DFT results

formula  space group  case  theory  remark  result  lab value
CeCoB4  Cmmm  (131) surface  DFT-r2SCAN  -  work function φ 3.47 eV  -
spinel zinc aluminum selenide  -  -  r2SCAN, harmonic  -  minimum optical phonon frequency at q = 0 (r2SCAN, imaginary given as negative) 92 1/cm; r2SCAN frequency of the highest-lying Γ phonon before the LO-TO correction 385 1/cm; lowest wavenumber of the cell-doubling phonons calculated with r2SCAN (negative if imaginary) 54 1/cm; phonon ω_min (r2SCAN, negative if imaginary, else 0) 0 1/cm; ω_max (r2SCAN) 387 1/cm; phonon DOS centroid (r2SCAN) 187 1/cm  -
TcMn6Os  Amm2  double counting: fixed, kelvin: 600  PBEsol+DMFT at 600 K with a fixed double counting  -  smaller of the magnetic-ion shares of the valence and conduction band edge states in DMFT, taken as 0 when no gap exists or a wide band sets it 0.00 %  -
Hg3Cd2Te5  P63mc  -  r2SCAN+rVV10  without spin-orbit coupling  calculated E_gap 0.07 eV  -
InAlO  P3  -  DFT-r2SCAN  -  magnetic moment 0.00 μB/atom  -
AlGe  R-3m, no. 166  -  DFT-r2SCAN  -  magnetic moment 0.00 μB/atom  -
AuAlWO6  C2/m, no. 12  -  r2SCAN+rVV10  -  crystal density 7.58 g/cm^3; energy relative to the most stable decomposition products 17 meV per atom; energy of cohesion 5.68 eV atom⁻¹  -
MgNiFeSnSe4  Pc, no. 7  -  r2SCAN+rVV10  the magnetic order is undecided  largest local moment 3.27 μ_B; magnetization 0.00 T; magnitude of the spin polarisation P at the Fermi energy 0.00 %  -
CdZn4O5  Pna2_1, no. 33  -  DFT-r2SCAN  -  calculated E_gap 0.87 eV  -
Ni2Ge3O6(CO3)2  C2/m, no. 12  -  DFT-HSE06  -  largest local moment 1.70 μ_B; magnetization 0.00 T; min(E_non-FM) − EFM -12 meV per magnetic atom  -
CrTi2O7  P-3, no. 147  -  r2SCAN+rVV10  -  cell volume per atom 11.9 Å³/atom  -
PoO2  Fm-3m  -  DFT-r2SCAN  -  crystal density 9.87 g/cm^3; energy of cohesion 3.63 eV atom⁻¹  density = 8.96 g/cm³
Fe7CoAlSn  R3m  double counting: fixed, bands: r2scan, kelvin: 600  r2SCAN+DMFT at 600 K with a fixed double counting  -  smaller of the magnetic-ion shares of the valence and conduction band edge states in DMFT, taken as 0 when no gap exists or a wide band sets it 0.00 %; DMFT average long-lived local moment per Fe atom 1.70 μ_B  -
pilsenite (Bi4Te3)  R-3m  -  r2SCAN+rVV10  -  ΔHf -0.20 eV atom⁻¹  -
YPaO4  I4_1/amd, no. 141  -  DFT-r2SCAN  -  cell volume per atom 12.9 Å³/atom  -
ScTi3CoPd11  Amm2  double counting: fixed, bands: pbesol, kelvin: 600  PBEsol+DMFT at 600 K with a fixed double counting, paramagnetic  -  DMFT gap in the paramagnetic phase 0.0 eV; effective mass enhancement from dynamical mean-field theory 2.05; DMFT-calculated electronic heat capacity coefficient per f.u. 53.1 mJ/(mol K²); largest long-time local moment (z component, paramagnetic DMFT) 1.08 μ_B; maximum instantaneous local moment along a single axis (DMFT) 1.66 μ_B  -
MnBe  Pm-3m, no. 221  -  DFT-r2SCAN  -  cell volume per atom 10.1 Å³/atom  -
YAuSe2  P3m1  -  r2SCAN+rVV10  -  ΔHf -1.23 eV atom⁻¹  -
YAu3O3  I4132  -  DFT-r2SCAN  -  cell volume per atom 20.1 Å³/atom  -
Sc2Ag3Sb3  P4mm  -  r2SCAN+rVV10  -  crystal density 7.28 g/cm^3; energy relative to the most stable decomposition products 70 meV per atom; energy of cohesion 3.79 eV atom⁻¹; N(EF) 0.37 per eV per atom  -
MgVCr2C2  P6_3/mmc, no. 194  -  DFT-r2SCAN  -  cell volume per atom 11.5 Å³/atom  -
NaYAu2As2  Pnnm  (011) surface  r2SCAN+rVV10  -  surface formation energy 0.96 J/m2  -
V7W2Ge  Cmmm, no. 65  -  DFT-r2SCAN  -  cell volume per atom 13.9 Å³/atom  -
SrRuO4  P2_1/c, no. 14  -  DFT-r2SCAN  -  ΔHf -1.81 eV atom⁻¹  -
ZrMn4Si2 (100)  P4_2/mnm, no. 136  -  DFT-r2SCAN  -  work function φ 3.93 eV  -
Mg2Pd6Ag  P4_2/mnm, no. 136  -  r2SCAN+DMFT at 600 K with a fixed double counting  -  smaller of the magnetic-ion shares of the valence and conduction band edge states in DMFT, taken as 0 when no gap exists or a wide band sets it 0.00 %  -
HgBe3O4  Cm, no. 8  -  r2SCAN+rVV10  -  ΔHf -2.33 eV atom⁻¹  -
Hf2GeO6  C2/c, no. 15  -  DFT-r2SCAN  -  ΔHf -3.12 eV atom⁻¹  -
KYO2  R-3m  -  DFT-HSE06  -  calculated smallest direct band-gap energy Eg,dir 5.87 eV  -
Ba2CuCoN2  P2_1/c, no. 14  -  DFT-r2SCAN  -  crystal density 5.68 g/cm^3; energy relative to the most stable decomposition products -8 meV per atom; energy of cohesion 4.24 eV atom⁻¹  -
molybdenum(III) oxide (Mo2O3)  Ia-3, no. 206  (332) surface plane  r2SCAN+U  -  surface formation energy 1.36 J/m2  -
LaSc2Ge3  P2_1/c, no. 14  -  DFT-r2SCAN  -  crystal density 5.63 g/cm^3; energy relative to the most stable decomposition products 78 meV per atom; energy of cohesion 4.78 eV atom⁻¹; N(EF) 0.53 per eV per atom  -